Calculated properties

1. monoclinic HfO2 (P21/c), Bi on Hf's site, charge -1, atom: Hf with 7 O at 1.99 to 2.25 Å, 3.9 Å from the defect: HSE06 ΔSCF on r2SCAN geometries (remark: such values missed their lab check, which had only other elements; the frozen core may make Hf's shifts 10 to 20% too large) ΔEB(Hf 4f) relative to the perfect crystal -0.32 eV
2. amorphous HfO2 on an amorphous SiO2 substrate, Hf atom (bonded to 6 O at 2.01 to 2.81 Å; 2.0 Å from the defect's centre; 4.8 Å into the amorphous HfO2 from the interface) at an O vacancy (charge 0; 5.5 Å into the amorphous HfO2 from the interface) in a stack: HSE06 ΔSCF (remark: atoms' shifts narrowly missed their lab check; one small model of the interface; the frozen core made Hf's shifts 21% too large in test molecules) defect-induced shift in the Hf 4f binding energy of the same atom -0.81 eV